Computed values

compound  symmetry  case  expt.  functional  E$_{vac}$ − E$_{F}$ [eV]
tetragonal SrCu$_{2}$AsSb  P4/nmm  (100)-oriented surface, 4.4 Å thick film  -  HSEsol  4.14
tetragonal Lu$_{2}$Au$_{2}$In  P4/mbm  (100)-oriented surface, 3.9 Å thick film  -  r2SCAN+SOC  3.77
monoclinic Zr$_{2}$Ni$_{7}$  C2/m  (001)-oriented surface, 17.9 Å thick film  -  r2SCAN  4.87
tetragonal SrAuCuGe$_{2}$  I$\bar{4}$m2  (100)-oriented surface, 10.9 Å thick film  -  r2SCAN+SOC  3.94
orthorhombic Mg$_{2}$ZnSi  Amm2  (010)-oriented surface, 5.8 Å thick film  -  BLYP  3.71
tetragonal RhPt$_{3}$  I4/mmm  (100)-oriented surface, 9.7 Å thick film  -  r2SCAN  5.57
tetragonal Pt$_{2}$Ni$_{3}$Al$_{5}$  P4/mmm  (101)-oriented surface, 8.7 Å thick film  -  r2SCAN  4.25
AlB2-type UB$_{2}$  -  (11$\bar{2}$0)-oriented surface, 10.7 Å thick film  UB2 (P6/mmm): work function = 3.3 eV (thermionic emission)  PBEsol+SOC  3.73
CaLa2Pd  -  (100) film, about 11 Å thick (on the ordered crystal's own axes)  -  PBEsol  2.80
orthorhombic ordered Pt$_{3}$Ge$_{1.5}$Si$_{0.5}$  Amm2  (010)-oriented surface, 7.0 Å thick film  -  HSE03  4.92
hexagonal CuZnAs  P6$_{3}$mc  (11$\bar{2}$0)-oriented surface, 6.2 Å thick film  -  r2SCAN  5.08
rhombohedral BaCa$_{2}$Mg$_{2}$In$_{2}$  R$\bar{3}$m  (11$\bar{2}$0)-oriented surface, 7.6 Å thick film  -  AM05  2.36